Calculated properties

GGA-PBEsol predicts that ordered Si$_{0.5}$Sn$_{0.5}$ (#156) (-1.5% biaxial strain parallel to (0001)) has an electronic density of states near the Fermi level (within about 0.2 eV) of 0.187 states/eV per atom.
DFT-LDA predicts that Ge$_2$Ga$_2$Te$_5$ (#164) (+1% biaxial strain parallel to (0001)) (remark: doubtful) has an electronic density of states near the Fermi level (within about 0.2 eV) of 0.355 states/eV per atom.
r²SCAN gives ZrTa$_2$Si$_6$ (#21) (-0.8% biaxial strain parallel to (010)) an electronic density of states near the Fermi level (within about 0.2 eV) of 0.205 states/eV per atom, an elastic strain energy of 2.829 meV atom⁻¹ and a half-trace of the in-plane stress tensor (compression negative) of -3.806 GPa.
GGA-PBEsol predicts that Sn$_3$Sb$_2$ (#224) (+1% biaxial strain parallel to (001)) (remark: doubtful: the k-mesh, or the interpolation on it, may be too coarse) has an electronic density of states near the Fermi level (within about 0.2 eV) of 0.319 states/eV per atom.
r2SCAN+D3(BJ) gives Se (Pm-3m) an electronic density of states near the Fermi level (within about 0.2 eV) of 0.458 states/eV per atom and an average electron speed at the Fermi level of 16.82 10⁵ m/s.
rev-vdW-DF2 predicts that MgCu$_3$O$_4$ (#107) has an electronic density of states near the Fermi level (within about 0.2 eV) of 0.392 states/eV per atom, a DOS spin polarization near E$_F$ of 12.11 % and a maximum atom-resolved spin moment of 0.458 μB.
DFT-LDA predicts that PbGe$_2$C (#156) (external pressure of 6 GPa) has an electronic density of states near the Fermi level (within about 0.2 eV) of 0.423 states/eV per atom and an average electron speed at the Fermi level of 7.776 10⁵ m/s.
GGA-PBE predicts that WC-type VN (P-6m2) (remark: doubtful) has an electronic density of states near the Fermi level (within about 0.2 eV) of 0.159 states/eV per atom.
revPBE gives NiCu (P-6m2) (remark: doubtful) an electronic density of states near the Fermi level (within about 0.2 eV) of 0.831 states/eV per atom.
GGA-PBEsol gives KSbO$_2$S (#99) (remark: doubtful) an electronic density of states near the Fermi level (within about 0.2 eV) of 0.303 states/eV per atom.
GGA-PBE gives GeCoSi (F-43m) an electronic density of states near the Fermi level (within about 0.2 eV) of 0.421 states/eV per atom and an average electron speed at the Fermi level of 6.577 10⁵ m/s.
GGA-PBE gives ZrSiTe (#129) an electronic density of states near the Fermi level (within about 0.2 eV) of 0.250 states/eV per atom, a Voigt–Reuss–Hill shear modulus of 33.52 GPa, an E$_{VRH}$ of 77.36 GPa, a c$_{11}$ of 170.2 GPa, a c$_{12}$ of 32.31 GPa and a c$_{13}$ of 17.64 GPa.